Calculated properties

Compound  Symmetry  System  Method  Remark  Result
cubic Li2RhSb  F-43m, no. 216  -  PBEsol  -  lowest optical phonon frequency at Γ (imaginary shown as negative) 164.0 cm⁻¹; electron MFP at 300 K 6.431 nm
K2TlVSe4  I-42m  -  r²SCAN  -  heat of formation -1.05 eV/atom
tetragonal ordered Ge0.5Si0.5C  P-4m2, no. 115  biaxial ε∥ = +2.4%, (001) plane  r²SCAN  -  lattice strain perpendicular to the (001) planes -1.626 %
In2Ga2PSbAs2  Pm  -  PET-OMat-S (machine-learned potential)  -  average volume per atom 27.4 A^3/atom
KHgBiF6  P-6  -  SevenNet-l3i5 (machine-learned potential)  without LO-TO splitting  highest optical phonon frequency at Γ 391 cm⁻¹
antiferroelectric KCN  -  -  r²SCAN  without LO-TO splitting  highest optical phonon frequency at Γ 2165 cm⁻¹
trigonal Y2TiAl9  P-3m1, no. 164  -  PBEsol  -  density of electronic states g(E) within roughly 0.4 eV on either side of the Fermi level 0.341 states/eV per atom; VRH shear modulus G 67.16 GPa; modulus of elasticity (Hill average) 161.0 GPa; highest zone-center phonon frequency of the computed cell 333.6 cm⁻¹; ΔH_mix relative to YAl3 (Pm-3m) and TiAl3 (Pm-3m) 18.80 meV atom⁻¹; Voigt-Reuss-Hill Poisson ratio ν_VRH 0.199
monoclinic Sc2LaBiO6  Cc, no. 9  -  r²SCAN  -  heat of formation -3.18 eV/atom
tetragonal SrZrO2Te  P4mm, no. 99  -  LDA  -  theoretical VBM–CBM gap 1.19 eV
orthorhombic Pd5Hg  Cmmm, no. 65  -  MS-PBEl  -  heat of formation -0.09 eV/atom
orthorhombic Ba2Rh2Si5Ge  Amm2, no. 38  -  PBEsol  -  theoretical VBM–CBM gap 0.00 eV
tetragonal Sr4MgAg  P4/mmm, no. 123  -  r²SCAN  -  density of electronic states g(E) within roughly 0.2 eV on either side of the Fermi level 1.036 states/eV per atom; intraband plasma frequency ωp (isotropic average) 3.622 eV; in-plane Drude plasma frequency 3.675 eV; c-axis unscreened plasma energy 3.515 eV; bulk resistivity × MFP, directional mean 19.18 10⁻¹⁶ Ω m²; product of resistivity and electron mean free path in the ab plane 18.03 10⁻¹⁶ Ω m²
tetragonal Cd2HgZnTe4  P-4m2, no. 115  -  r²SCAN  -  theoretical VBM–CBM gap 0.74 eV
hexagonal NiGaO3  P63/mmc, no. 194  biaxial ε∥ = +0.5%, (11-20) plane  LDA  -  theoretical VBM–CBM gap 0.00 eV
orthorhombic MgZn2Cd4O7  Imm2, no. 44  -  r2SCANh  -  theoretical VBM–CBM gap 1.30 eV
orthorhombic Ga2BP3  Imm2, no. 44  -  PET-MAD-S 1.6 (machine-learned potential)  -  Debye temperature (elastic) 544.6 K